amorphous SiO2 with 2.1 OSiMe3 and 2.1 OH per nm², band of the antisymmetric Si-O stretch of O bonded to two Si (the 3rd highest in wavenumber of 3 such; one mode per cell), 1.5 nm² cell by PBEsol (remark: such values missed their lab check in r2SCAN+rVV10; one small patch, and a learned potential made the glass) => harmonic vibrational frequency 1002 cm⁻¹
H-saturated Si(100)-2×1 (two H per dimer, one on each Si), band of the rock of CH3 bonded to Si (mixed with the antisymmetric Si-C stretch of CH3 bonded to Si; the 2nd highest in wavenumber of 3 such; 2 modes per cell) at the reacting site after the step Si-H* + SiMe3Cl → Si-SiMe3* + HCl, in-plane cell area of 1.2 nm² by r2SCAN+rVV10 (remark: the product may have lower forms) => harmonic vibrational frequency (intensity-weighted average) 743 cm⁻¹
hydroxylated m-HfO₂(1̄11) with 2.3 terminal and 2.3 bridging OH groups per nm², band of the C-H stretch of CH bonded to two C (5 modes per cell) at the reacting site after the step OH* + aniline → NHPh* + H2O, in-plane cell area of 1.3 nm² by r2SCAN+rVV10 (remark: such values missed their lab check in r2SCAN+rVV10; the product may have lower forms) => harmonic vibrational frequency (intensity-weighted average) 3151 cm⁻¹, Morse-corrected vibrational frequency 3024 cm⁻¹, ν̃_harm with H replaced by ²H 2327 cm⁻¹
β-silicon nitride, B-P pair (B_Si–P_Si), charge 0, C1 symmetry, local vibrational mode: the 3rd highest of 6, mostly of atoms other than the defect's P and B, in a phonon gap by RPBE at r2SCAN's lattice (remark: its lab check passed, but had no case like this) => harmonic frequency 813 cm⁻¹